First-principles data

DFT-PBEsol gives V [Im-3m] an energy of cohesion of 5.97 eV/atom. Experimentally, it has a cohesive energy of 515 kJ/mol (heat of atomization).
DFT (r2SCAN) gives an O atom (bonded to 2 Ga and 2 Zn; to 2 Ga and 1 Zn without the defect; 2.48 Å from the defect) at interstitial H (charge -1; as H on metal; nearest metals Ga at 1.7 Å, Zn at 1.8 Å, Ga at 2.2 Å, Ga at 2.6 Å and In at 3.5 Å) in amorphous phase of In-Ga-Zn-O with 1:3:6 cation stoichiometry (remark: such values missed their lab check; a learned potential made the glass; usually not the lowest form at this charge) a ¹⁷O C_Q of 2.80 MHz and an electric-field-gradient (EFG) asymmetry η of 0.78.
ωB97X-D3(BJ) gives gaseous Mg(O2CH)⁺ (singlet, cation of: (formato)magnesium) a Hirshfeld atomic charge of Mg of 1.20 e and a Hirshfeld charge on the formato ligand of -0.20 e.
B2GP-PLYP-D3(BJ)//ωB97X-D3(BJ) gives the gas-phase dissociative electron attachment e⁻ + GeMe3(Me-amd) → GeMe3⁻ + Me-amd (Me-amd: N,N'-dimethylacetamidinato) (remark: not checked against measurements) a thermodynamic energy threshold E_thr at 0 K of 2.39 eV.
DFT (r2SCAN) gives a Si vacancy neighboring C on the Si site in alpha-quartz SiO2 [P3_221, no. 154] (charge -4, C1 symmetry, local vibrational mode: the 2nd highest of 2) (remark: its lab check passed, but had no case like this; the structure may be metastable in r2SCAN; may lie within the host's longitudinal optical band) a harmonic frequency ω of 1272 cm^-1, a harmonic vibrational wavenumber after ¹²C → ¹³C isotopic substitution of the defect's C of 1250 cm^-1 and an ω_harm (¹⁶O→¹⁸O, one O at 1.33 Å from defect C) of 1260 cm^-1.
r²SCAN-D4//ωB97X-D3(BJ) predicts that dissociative electron capture by gaseous MoHF3 to give MoF3⁻ and atomic hydrogen (remark: not checked against measurements; a ground state's spin is unsure) has a thermodynamic energy threshold E_thr at 0 K of 1.36 eV.
transition-state theory on rev-vdW-DF2//r²SCAN+rVV10 gives the etch step (*Si)SiH2F + H2O(g) → *SiH + SiH2F(OH)(g) (H2O breaking the last Si-Si back bond) on H/Si(111) at a coverage of one H on every top-layer Si atom (simulation cell of 1.15 nm²) (remark: r2SCAN+rVV10 missed its lab check on barriers) a log10(r/s⁻¹) for barrier crossing per vacant site from the gas at 1 Torr and 25 °C of -13.7, a log10(r/s⁻¹) for barrier crossing per vacant site from the gas at 1 Torr and 250 °C of -6.9, a log10(r/s⁻¹) for barrier crossing per vacant site from the gas at 1 Torr and 600 °C of -3.2, a log₁₀[k(25 °C)/s⁻¹] for reaction from the adsorbed complex of -7.1 and a log₁₀[k(250 °C)/s⁻¹] for reaction from the adsorbed complex of 0.5.
r²SCAN with HSE06 band edges gives Se on O's site in ZrO2 [P42/nmc] (remark: an unsure finite-size correction; the host's gap may be too narrow) a (+6/+2) thermodynamic transition level above the valence band edge of 2.37 eV and a (+6/+2) thermodynamic transition level below the conduction band edge of 3.34 eV.
DFT (r2SCAN) gives P at the Mo/TiN coincidence phase boundary, (110) plane of Mo against the N-terminated (111) plane of TiN (interfacial solute density of one atom per 0.98 nm², 14:13 surface cells in coincidence at 0.8°, TiN side strained by 0.2% and -2.7%) (remark: not checked against measurements; an idealized interface, with no sites tried inside the TiN; the fracture surfaces are metastable) a free-surface segregation energy of a substitutional solute in bulk molybdenum, segregated to the TiN fracture surface (negative if bound) of -2.21 eV.
ωB97M-V//ωB97X-D3(BJ) predicts that the gas-phase ion-pair formation e⁻ + SiMe(NH2) → SiMe⁺ + NH2⁻ + e⁻ (remark: not checked against measurements) has a thermodynamic energy threshold E_thr at 0 K of 10.70 eV.
PBEsol (partly with r²SCAN force constants) + T-matrix and Boltzmann transport predicts that Be on the Al site in AlN (defects of charge -1 at 1×10²⁰ cm⁻³, 300 K, single-mode relaxation time approximation, no scattering by free electrons or holes) (remark: the same calculation in r2SCAN missed its lab check on dopants that give free carriers; the defect's scattering is probably a little low) has a frequency up to which the spectral thermal conductivity integrates to 50% of κ_lat of 4.3 THz and a MFP below which phonons contribute 50% of the lattice thermal conductivity of 370 nm.
ωB97X-D3(BJ) gives gaseous MnBr(CO) (name: bromo(carbonyl)manganese) a vibrational zero-point energy of 0.224 eV, a min. harmonic vib. freq. of 50 cm^-1 and a highest normal-mode frequency (harmonic) of 2085 cm^-1.
r²SCAN+rVV10 predicts that antipolar orthorhombic Pbca Hf0.5Zr0.5O2 with an yttrium cation fraction of 6.25% and a compensating oxygen-vacancy concentration of 1.56% of O sites (polar-phase (001) in-plane lattice, ε∥ = -2%, this phase in its lowest-energy epitaxial orientation, single quasirandom Hf15Zr15Y2O63 supercell) has a mean qB(Y) of 2.23 e, a mean qB(Hf) of 2.73 e, a mean qB(Zr) of 2.68 e and a mean qB(O) of -1.36 e.
RPBE on r²SCAN geometries gives Rh substituting for Ti in amorphous Ti38B25N37 (avg. over sites) (remark: not checked against measurements; a learned potential made the glass) a substitution energy relative to bulk Rh and bulk Ti of 2.28 eV.
r²SCAN+rVV10 predicts that the reaction O-[C3H9Si]* + Hf(NMe2)4 → O-Hf(NMe2)3* + [C3H9Si]NMe2 (Hf(NMe2)4 = tetrakis(dimethylamido)hafnium) at a full inhibitor layer of hexamethyldisilazane (bound by SiMe3(NHSiMe3) + H* → SiC3H9* + SiC3H11N; 2.5 per nm²) on amorphous HfO2 with 6.7 OH per nm² (1.19 nm² cell) (remark: not checked against measurements; an unconfirmed saddle; one patch of a glass that a learned potential made; other bonds change too) has a TS energy relative to separated reactants of 0.83 eV and an activation barrier relative to the adsorbed state of 1.64 eV.
PBE0-D3(BJ)//ωB97X-D3(BJ) predicts that the gas-phase DEA process e⁻ + Fe(NO) → Fe + NO⁻ (remark: not checked against measurements; a ground state's spin is unsure) has a thermodynamic energy threshold E_thr at 0 K of 1.16 eV.